{"compound": "clean Pt(111) surface", "system": "reaction HfCl4 → HfCl3* + Cl* at a full inhibitor layer of pyridine (bound by pyridine → C5H4N* + ½ H2; 4.2 per nm²), 1.67 nm² cell, gas at 10 Pa", "method": "transition-state theory on optB88-vdW//r2SCAN+rVV10", "remark": "not checked against measurements; the inhibitors move aside, over an unknown barrier; with estimated vibrations", "Arrhenius activation energy referenced to the adsorbed state at 250 °C [eV]": 1.88, "lg(k/s⁻¹) for the reaction starting from the adsorbed state, 250 °C": -5.0, "log10 of the reverse rate constant in s⁻¹ at 250 °C": 12.2, "base-10 logarithm of the per-site forward rate in s⁻¹ at 250 °C, assuming no reverse reaction": -12.8}
{"compound": "clean W(110) surface", "system": "HfCl4 adsorbed on a full inhibitor layer of butanethiol (bound by BuSH → C4H9S* + ½ H2; 6.1 per nm²), 1.48 nm² cell", "method": "optB88-vdW//r2SCAN+rVV10", "remark": "not checked against measurements", "molecular adsorption energy, E(surface + molecule) − E(surface) − E(molecule) [eV]": -0.43}
{"compound": "clean Cu(100) surface", "system": "reaction Hf(NMe2)4 → C8H23HfN4* + H* (by C-H scission; Hf(NMe2)4 = tetrakis(dimethylamido)hafnium) at a full inhibitor layer of aniline (bound by aniline → C6H6N* + ½ H2; 3.9 per nm²), 1.01 nm² cell, gas at 10 Pa", "method": "transition-state theory on optB88-vdW//r2SCAN+rVV10", "remark": "not checked against measurements; assumes that the H is carried off; with estimated vibrations", "log10 of the net rate per site in s⁻¹ at 150 °C, ignoring competing reactions": -15.5, "log10 of the net rate per site in s⁻¹ at 250 °C, ignoring competing reactions": -13.6, "log10 of the net rate per site in s⁻¹ at 350 °C, ignoring competing reactions": -12.2}
{"compound": "clean (100) surface of TiN", "system": "bis(cyclopentadienyl)nickel adsorbed on a full inhibitor layer of butanethiol (bound by BuSH → C4H9S* + ½ H2; 5.6 per nm²), 1.78 nm² cell", "method": "r2SCAN+rVV10", "remark": "the reference layer relaxed to a lower form", "shortest H···H distance between the molecule and an inhibitor [Å]": 2.28, "Δz of the precursor's Ni from the undisturbed layer's top heavy atom, positive above it [Å]": 3.6, "net Bader charge of the adsorbed molecule [e]": 0.01}
{"compound": "amorphous HfO2 with 6.7 OH per nm²", "system": "reaction [C7H17NO2Si]H* + Hf(NMe2)4 → [C7H17NO2Si]Hf(NMe2)3* + HNMe2 (Hf(NMe2)4 = tetrakis(dimethylamido)hafnium) at a full inhibitor layer of (3-aminopropyl)triethoxysilane (bound by APTES + H* → SiC7H18NO2* + C2H6O; 1.7 per nm²), 1.19 nm² cell", "method": "r2SCAN+rVV10", "remark": "not checked against measurements; one patch of a glass that a learned potential made", "ETS relative to the separated reactants [eV]": -0.19, "Ea from the adsorbed state [eV]": 0.73, "energy of the adsorbed products relative to the separated reactants [eV]": -0.75, "E(separated products) − E(separated reactants) [eV]": -0.28}
{"compound": "amorphous Al2O3 with 7.2 OH per nm²", "system": "MoO2Cl2 adsorbed on a full inhibitor layer of trimethoxy(phenyl)silane (bound by SiPh(OMe)3 + H* → SiC8H11O2* + CH4O; 1.8 per nm²), 1.11 nm² cell, gas at 10 Pa", "method": "transition-state theory on optB88-vdW//r2SCAN+rVV10", "remark": "not checked against measurements; one patch of a glass that a learned potential made; the slab has a lower form; with estimated vibrations", "log10 θeq of the intact molecule at 400 °C, neglecting reactions": -8.5}
{"compound": "bare TiC(100)", "system": "reaction MoOCl4 → MoCl4* + O*, 1.21 nm² cell", "method": "rev-vdW-DF2//r2SCAN+rVV10", "remark": "not checked against measurements", "ΔE_rxn (separated reactants → adsorbed products, surface annealed) [eV]": -3.98}
{"compound": "wurtzite CoO(0001) with 5.7 bridging OH per nm² (a model of cobalt's native oxide), carrying the product of Mo(CO)6 → Mo(CO)5* + CO", "system": "H2 adsorbed, 1.40 nm² cell, gas at 10 Pa", "method": "transition-state theory on rev-vdW-DF2//r2SCAN+rVV10", "remark": "not checked against measurements; this method nearly closes the oxide's gap", "log10 θeq of the intact molecule at 250 °C, neglecting reactions": -8.0}
{"compound": "NiSi(010) (bare, space group Pnma, shortest axis b)", "system": "MoCl5 adsorbed on a full inhibitor layer of butanethiol (bound by BuSH → C4H9S* + H*; 4.4 per nm²), less one molecule per cell,, 1.13 nm² cell, gas at 10 Pa", "method": "transition-state theory on optB88-vdW//r2SCAN+rVV10", "remark": "not checked against measurements; the reference layer relaxed to a lower form; the slab has a lower form; with estimated vibrations", "log10 θeq of the intact molecule at 400 °C, neglecting reactions": -1.6}
{"compound": "amorphous SiO2 with 4.1 OH per 100 Å² of surface", "system": "reaction O-H* + AlHMe2 → O-AlHMe* + CH4 (AlHMe2 = hydridodimethylaluminium), 1.45 nm² cell, gas at 10 Pa", "method": "transition-state theory on optB88-vdW//r2SCAN+rVV10", "remark": "r2SCAN+rVV10 missed its lab check on sticking probabilities; one patch of a glass that a learned potential made; the slab has a lower form", "log10 of the net rate per site in s⁻¹ at 150 °C, ignoring competing reactions": 4.5, "log10 of the net rate per site in s⁻¹ at 250 °C, ignoring competing reactions": 4.5, "log10 of the net rate per site in s⁻¹ at 350 °C, ignoring competing reactions": 4.4, "log10 of the net rate per site in s⁻¹ at 450 °C, ignoring competing reactions": 4.3}
{"compound": "clean C54-TiSi2(001) surface", "system": "reaction C2H5O* → C2H4 + OH* at a full inhibitor layer of ethanol (bound by EtOH → C2H5O* + H*; 5.1 per nm²), 1.57 nm² cell", "method": "RPBE//r2SCAN+rVV10", "remark": "r2SCAN+rVV10 missed its lab check on layers' densities and losses; a lower path may exist; the slab has a lower form", "barrier height [eV]": 2.09}
{"compound": "amorphous Si2N2O with 1.7 NH2, 3.4 OH and 3.4 NH per nm²", "system": "reaction O-H* + Ru(PhEt)(Et-chd) → O-Ru(Et-chd)(PhEt·H)* (Ru(PhEt)(Et-chd) = (1-ethyl-1,4-cyclohexadiene)(ethylbenzene)ruthenium), 1.18 nm² cell, gas at 10 Pa", "method": "transition-state theory on ωB97M-V//r2SCAN+rVV10", "remark": "r2SCAN+rVV10 missed its lab check on sticking probabilities; a higher saddle may lie on the way; a lower path may exist; an unconfirmed saddle; crowded by its periodic images; from a constrained structure, not a true saddle; its edge-sharing tetrahedra may be unusually reactive; one patch of a glass that a learned potential made; the slab has a lower form; with estimated vibrations", "lg(k/s⁻¹) for the reaction starting from the adsorbed state, 250 °C": -6.7}
{"compound": "amorphous MoO3 with 4.1 OH per nm² (a model of molybdenum's native oxide), carrying the product of O-H* + MoO2(acac)2 → O-MoO2(acac)* + Hacac", "system": "reaction MoO2(acac)* + H2 → MoHO2* + Hacac, 1.46 nm² cell, gas at 10 Pa", "method": "transition-state theory on HSE06-D3(BJ)//r2SCAN+rVV10", "remark": "not checked against measurements; from a constrained structure, not a true saddle; one patch of a glass that a learned potential made; the precursor's own reaction is doubtful; with estimated vibrations", "Arrhenius activation energy referenced to the adsorbed state at 250 °C [eV]": 1.53, "lg(k/s⁻¹) for the reaction starting from the adsorbed state, 250 °C": -3.5, "log10 of the fraction of impinging molecules that react at 250 °C": -17.6}
{"compound": "Si(100)-(2×1), with one OH and one H on each dimer, and every OH on the same side of the row", "system": "reaction O-H* + Hf(NEtMe)4 → O-Hf(NEtMe)3* + HNEtMe (Hf(NEtMe)4 = tetrakis(ethylmethylamido)hafnium), 1.18 nm² cell", "method": "optB88-vdW//r2SCAN+rVV10", "remark": "not checked against measurements", "energy of the adsorbed products relative to the separated reactants [eV]": -2.75, "E(separated products) − E(separated reactants) [eV]": -1.80, "desorption energy of the gaseous by-product [eV]": 0.95}
{"compound": "SiC (4H polytype, (0001) surface, one H bound to each top Si)", "system": "tetrakis(ethylmethylamido)hafnium adsorbed, 1.56 nm² cell", "method": "transition-state theory on r2SCAN+rVV10", "remark": "not checked against measurements; on the hexagonally stacked one of this polytype's two terraces", "log10(k_des/s⁻¹) for molecular desorption at 150 °C": 12.4}
{"compound": "bare cubic TaN(100), distorted", "system": "H2 adsorbed on a full inhibitor layer of pyridine (bound by pyridine → C5H4N* + ½ H2; 5.2 per nm²), 1.54 nm² cell", "method": "optB88-vdW//r2SCAN+rVV10", "remark": "r2SCAN+rVV10 missed its lab check on layers' densities and losses; its electronic state is in doubt; the ideal slab's distortion is peculiar to this cell", "molecular adsorption energy, E(surface + molecule) − E(surface) − E(molecule) [eV]": -0.06}
{"compound": "clean Ru(0001) surface", "system": "reaction Ru(EtCp)2 → C14H17Ru* + H* (by C-H scission; Ru(EtCp)2 = bis(ethylcyclopentadienyl)ruthenium) at a full inhibitor layer of (dimethylamino)dimethyl(octyl)silane (bound by SiMe2(nOct)(NMe2) → SiC12H28N* + ½ H2; 1.9 per nm²), less one molecule per cell,, 1.57 nm² cell, gas at 10 Pa", "method": "transition-state theory on r2SCAN+rVV10", "remark": "not checked against measurements; assumes that the H is carried off; the reference layer relaxed to a lower form; with estimated vibrations", "log10 of the net rate per site in s⁻¹ at 150 °C, ignoring competing reactions": 4.0, "log10 of the net rate per site in s⁻¹ at 250 °C, ignoring competing reactions": 3.8, "log10 of the net rate per site in s⁻¹ at 350 °C, ignoring competing reactions": 3.2}
{"compound": "amorphous Si3N4 with 4.3×10¹⁴ cm⁻² NH2 and 4.3×10¹⁴ cm⁻² NH", "system": "reaction N-H* + Mn(iPr-amd)2 → N-Mn(iPr-amd)* + HiPr-amd (Mn(iPr-amd)2 = bis(N,N'-diisopropylacetamidinato)manganese), 2.33 nm² cell", "method": "r2SCAN+rVV10", "remark": "one patch of a glass that a learned potential made; the slab has a lower form", "dTS(H–N) of the bond formed in the reaction [Å]": 1.36, "dTS(Mn–N) of the bond formed in the reaction [Å]": 2.14, "N–H separation at the saddle point for the bond that breaks [Å]": 1.24, "Mn-N interatomic distance at the TS geometry (shorter of two bonds broken in the reaction) [Å]": 2.12, "manganese–nitrogen distance in the transition state for the longer of the two such bonds broken in the reaction [Å]": 3.15, "lower bound on the saddle-point imaginary frequency [cm-1]": 818}